- OsAl in Pm-3m, copper diffusion by exchange with a vacancy, replacing aluminum, with an aluminum-site vacancy as its partner: DFT (r2SCAN) (remark: not checked against measurements; in the lowest pair an atom of Os has filled the Al vacancy and left its own site empty) impurity–vacancy binding energy (positive if attractive) 0.20 eV
- monoclinic hafnium dioxide, Zr_Hf–Cuᵢ pair, charge state +3: DFT (r2SCAN) Bader charge of one Hf atom 2.7 Å from the defect center 2.67 e, Bader charge of one O atom 3.0 Å from the defect center -1.16 e, net Bader charge of one oxygen atom located 3.1 Å from the center of the defect, for the lower-valued of 2 kinds of site there -1.36 e, O QTAIM charge (single atom, 3.1 Å from the defect centre, higher-valued of 2 site types there) -1.29 e, Bader charge of one O atom 3.4 Å from the defect center -1.36 e, Bader charge of one O atom 3.5 Å from the defect center -1.34 e
- amorphous Ga-Zn-O with Ga:Zn = 2:1, Zn atom (bonded to 3 O; 3.04 Å from the defect) at interstitial H (charge +1; as a hydroxyl; nearest metals Ga at 2.3 Å, Ga at 2.4 Å, Ga at 2.6 Å, Zn at 2.6 Å and Zn at 3.0 Å): DFT (r2SCAN) (remark: such values missed their lab check; a learned potential made the glass) zinc-67 quadrupolar coupling C_Q 48.1 MHz, EFG asymmetry parameter η 0.65
- amorphous Ga-Zn-O with Ga:Zn = 5:1, O atom (neighbours Ga at 1.84 Å (which has 4 O), Ga at 1.91 Å (5 O), Ga at 2.03 Å (5 O)), undefected host, quenched structure no. 4, broadening width 1 eV, energies corrected to reproduce the experimental peak in ZnO: LAK with a full core hole on r2SCAN geometries (remark: not checked against measurements; a learned potential made the glass) σ_peak (O K-edge absorption, 1st of 2 peaks) 1.44 Mb, oxygen K-edge photoabsorption cross section at peak 2 of 2 0.55 Mb
- ditantalum carbide in P-3m1, La_Ta, rich limits from the elemental reference phases or the onset of spontaneous vacancy formation, neglecting secondary compound phases: optB86b-vdW on r2SCAN geometries (remark: not checked against measurements) defect formation energy of dissolved La, Ta-rich chemical potentials, bulk La reference 4.38 eV, defect formation energy of dissolved La, C-rich chemical potentials, bulk La reference 3.38 eV
- 4H-SiC (P63mc) with Bi on 1.56% of the C sites (7.6×10²⁰ cm⁻³), periodic array of neutral dopants, site beside 4 Si (hexagonal), at the undoped r2SCAN lattice, site symmetry 3m, no spin-orbit coupling: TASK on r2SCAN geometries (remark: not checked against measurements; another form is close in energy, and other methods may prefer it; the valence band edge is ill-defined) calculated centre of gravity of the impurity band in the band gap above the top of the valence band 0.34 eV, calculated in-gap impurity band minimum (energy above the VBM) 0.04 eV, calculated top of the impurity band in the band gap, measured from the valence band maximum 0.59 eV, in-gap impurity band (IB) occupancy 100 %, Bi-projected weight of the in-gap impurity band 28 %, fraction of the in-gap impurity band localized on the nearest neighbors of Bi 13 %
- amorphous InGaZnO_x (In/Ga/Zn molar ratio 3/1/1), O atom (neighbours Ga at 1.86 Å (which has 4 O), In at 2.06 Å (4 O), In at 2.18 Å (6 O)), sample 5, generated by quenching, no defect introduced: LAK ΔSCF on r2SCAN geometries (remark: not checked against measurements; a learned potential made the glass) ΔEB(O 1s) with respect to the pristine-film O average 0.08 eV
- α-cristobalite SiO₂ cut along the (101) plane and hydroxylated to 4.9 Q³ Si–OH groups per nm², etch step (*O)2(*S)SiF + H(g) → (*O)2SiHF + *S• (H• breaking the Si-S back bond, from the Si side; S in place of one of the site's O neighbours), 1.63 nm² slab model: r2SCAN+rVV10 Si–H distance of the newly created bond at the product geometry 1.49 angstrom
- c-boron nitride, V_N, overall spin moment 1 μB when the defect charge is 0, 0 μB when it is -1: hybrid DFT (HSE06) ΔQ (0/-1) 1.64 amu^½ Å, largest atomic displacement between the 0 and -1 charge states 0.23 angstrom
- Mo/o-Hf₀.₅Zr₀.₅O₂/Mo stack in short circuit ((001)-oriented Pca2_1 film, (110)-oriented metal), 8 cation planes thick, ordered alloy, bcc Mo strained to fit the film, abrupt single-domain model, polarization counted from cubic fluorite, with 1/2 F added for each outermost cation at its top interface, at the top electrode: r2SCAN+rVV10 (remark: this method missed its lab check; includes any change in the interface's bonding) change in electron Schottky barrier height on polarization reversal (P away from minus toward the electrode) -0.49 eV, effective electrode screening length (λ_eff) -0.038 angstrom
- amorphous Ga-Zn-O with Ga:Zn = 1:2, Ga atom (bonded to 5 O; 3.16 Å from the defect) at an O vacancy holding one H (charge -1; as H on metal; the missing O was bonded to 1 Ga and 2 Zn; nearest metals Zn at 1.5 Å, Ga at 1.6 Å, Zn at 1.9 Å, Ga at 3.2 Å and Zn at 3.2 Å): LAK on r2SCAN geometries (remark: such values missed their lab check; a learned potential made the glass; metals trap two of the electrons, and in HSE06 such forms are almost never as stable as charge +1) ⁷¹Ga quadrupolar coupling constant C_Q -25.4 MHz
- diamond-cubic germanium in Fd-3m, Ni_Ge, energetically preferred configuration in each charge state: hybrid DFT (HSE06) minimum principal component of the elastic dipole tensor, charge state -2, Fermi level at the valence band maximum (positive for expansion) -3.5 eV, intermediate principal value of the elastic dipole tensor (positive = expansive) for charge state -2, Fermi level at the VBM -3.1 eV, maximum principal elastic dipole, charge -2, EF − E_VBM = 0 (positive for expansion) 3.3 eV